PBE0 predicts that hexagonal Zn₄InGaO₇ [P6₃/mmc] ((112̄0)-plane biaxial strain: -3.6%, cell clamped out of plane) has a calculated minimum direct band gap of 3.716 eV.

WC predicts that orthorhombic CrAg₅ [Cmmm] has a magnetization M of 0.00 μB/atom.

PBEsol gives orthorhombic BaCu₄As₂ [Cmmm] (P = 10 GPa) a lowest optical phonon frequency at Γ (imaginary shown as negative) of 45.14 1/cm.

PBEsol gives cubic hafnium(IV) sulfide [Fd3̄m] a volume of 22.0 Å^3/atom.

HSEsol gives orthorhombic Ti₃TaNi₂ [Fmm2] (lattice fixed to that of Zr₃TaNi₂) a density of states within about 0.2 eV of the Fermi energy of 0.786 states/eV per atom.

r²SCAN gives monoclinic gallium orthotantalate [C2/m] a heat of formation of -2.68 eV atom⁻¹.

PBEsol predicts that trigonal SrCd₂O₃ [P3̄m1] has a volume of 14.1 Å^3/atom.

HSE06 predicts that monoclinic LaYTa₂O₈ [P2] has a volume of 13.0 Å^3/atom.